With scalar-relativistic CCSD(T), we obtain for a free pair of neutral iron and palladium atoms (zero of energy at infinitely separated atoms, lowest electronic state obtained) (remark: not checked against measurements) an interatomic potential energy U(r) at r = 1.4 Å of 17.59 eV, an interatomic potential energy U(r) at r = 1.8 Å of 0.507 eV and an interatomic potential energy U(r) at r = 2 Å of -1.288 eV.

Calculations on a free pair of neutral indium and iodine atoms (zero of energy at infinitely separated atoms, lowest electronic state obtained) with scalar-relativistic ωB97M-V (remark: not checked against measurements) yield an interatomic potential energy U(r) at r = 1.4 Å of 54.68 eV, an interatomic potential energy U(r) at r = 1.5 Å of 36.44 eV, an interatomic potential energy U(r) at r = 1.6 Å of 24.04 eV, an interatomic potential energy U(r) at r = 1.8 Å of 9.429 eV, an interatomic potential energy U(r) at r = 2 Å of 2.230 eV and an interatomic potential energy U(r) at r = 2.2 Å of -1.260 eV.

With scalar-relativistic ωB97M-V, we obtain for a free pair of neutral helium and gallium atoms (zero of energy at infinitely separated atoms, lowest electronic state obtained) (remark: not checked against measurements) an interatomic potential energy U(r) at r = 0.07 Å of 7601.0 eV, an interatomic potential energy U(r) at r = 0.1 Å of 4461.5 eV, an interatomic potential energy U(r) at r = 0.125 Å of 3120.5 eV, an interatomic potential energy U(r) at r = 0.15 Å of 2281.8 eV, an interatomic potential energy U(r) at r = 0.2 Å of 1313.6 eV and an interatomic potential energy U(r) at r = 0.25 Å of 807.2 eV.

Calculations on a free pair of neutral antimony and bismuth atoms (zero of energy at infinitely separated atoms, lowest electronic state obtained) with scalar-relativistic LDA (remark: not checked against measurements; lacks spin-orbit coupling, which matters here) yield an interatomic potential energy U(r) at r = 1.2 Å of 151.5 eV, an interatomic potential energy U(r) at r = 1.3 Å of 98.37 eV, an interatomic potential energy U(r) at r = 1.4 Å of 64.15 eV, an interatomic potential energy U(r) at r = 1.5 Å of 41.65 eV, an interatomic potential energy U(r) at r = 1.6 Å of 26.57 eV and an interatomic potential energy U(r) at r = 1.8 Å of 9.249 eV.

Calculations on a free pair of neutral lithium and hafnium atoms (zero of energy at infinitely separated atoms, lowest electronic state obtained) with scalar-relativistic ωB97M-V (remark: not checked against measurements) yield an interatomic potential energy U(r) at r = 0.4 Å of 680.1 eV, an interatomic potential energy U(r) at r = 0.45 Å of 488.1 eV, an interatomic potential energy U(r) at r = 0.5 Å of 356.8 eV and an interatomic potential energy U(r) at r = 0.6 Å of 201.7 eV.

Calculations on an isolated pair of neutral P and Pt atoms (lowest electronic state found, relative to the separate atoms) with scalar-relativistic LDA (remark: not checked against measurements) yield an interatomic potential energy U(r) at r = 0.25 Å of 10794.9 eV, an interatomic potential energy U(r) at r = 0.3 Å of 6898.0 eV, an interatomic potential energy U(r) at r = 0.35 Å of 4630.6 eV, an interatomic potential energy U(r) at r = 0.4 Å of 3215.0 eV, an interatomic potential energy U(r) at r = 0.45 Å of 2277.0 eV and an interatomic potential energy U(r) at r = 0.5 Å of 1642.3 eV.

With scalar-relativistic CCSD(T), we obtain for an isolated pair of neutral Fe and Xe atoms (lowest electronic state found, relative to the separate atoms) (remark: not checked against measurements) an interatomic potential energy U(r) at r = 1.1 Å of 107.2 eV, an interatomic potential energy U(r) at r = 1.3 Å of 48.30 eV, an interatomic potential energy U(r) at r = 1.4 Å of 32.45 eV, an interatomic potential energy U(r) at r = 1.5 Å of 22.05 eV, an interatomic potential energy U(r) at r = 1.6 Å of 15.16 eV and an interatomic potential energy U(r) at r = 1.8 Å of 7.518 eV.

Calculations on a free pair of neutral fluorine and thallium atoms (zero of energy at infinitely separated atoms, lowest electronic state obtained) with scalar-relativistic ωB97M-V (remark: not checked against measurements) yield an interatomic potential energy U(r) at r = 0.25 Å of 7060.0 eV, an interatomic potential energy U(r) at r = 0.3 Å of 4544.4 eV, an interatomic potential energy U(r) at r = 0.35 Å of 3062.3 eV, an interatomic potential energy U(r) at r = 0.4 Å of 2147.0 eV, an interatomic potential energy U(r) at r = 0.45 Å of 1546.2 eV and an interatomic potential energy U(r) at r = 0.5 Å of 1131.8 eV.